We ran DFT (PBEsol) on the (10-10) surface of CoPd (P-3m1) (6.8 Å film) and found that its density of states within about 0.2 eV of the Fermi level is 1.422 states/eV per atom, its spin polarisation near the Fermi level is -46.74 % and its largest spin moment on one atom is 1.946 μB.
We ran vdW-DF3-opt2 on the C1 N1 Ta2 (110) surface (Cmc2<sub>1</sub>) (slab thickness = 12.4 Å) and found that its work function is 3.4 eV.